First-principles data

A missing Si atom neighboring O replacing C in 3C-silicon carbide [F-43m] (3C polytype, charge 0, spin 1, about C3v symmetry, nucleus: Si with 4 C at 1.88 to 1.89 Å, 4.65 Å from the atom with the most spin, mean of 3 alike) was studied in PBEsol on HSE06 geometries, where its net spin on the atom (in its Voronoi cell) equals 0.004 electrons.

Within r²SCAN on HSE06 geometries, a substitutional Ga atom neighboring a substitutional Al atom in Si (silicon) (charge -1, spin 1/2, about C3v symmetry, nucleus: Ga with 3 Si at 2.37 Å and 1 Al at 2.60 Å, part of the defect and with the most spin) is found to have a net spin on the atom (in its Voronoi cell) of 0.262 electrons.